Simulation summary

compound & symmetry & case & theory & result \\
\hline
Au2 Ba1 Sn1 & P6$_{3}$/mmc, No. 194 & Ge substituting for Sn, 1 out of 8 & HSE06 hybrid DFT & substitution energy 0.50 eV \\
Ga1 Y1 Zr2 & - & (110)-oriented film, film thickness ~8 Å, plane indexed on the ordered lattice & HSE06 hybrid DFT & density of states within about 0.2 eV of the Fermi level 0.708 states/eV per atom \\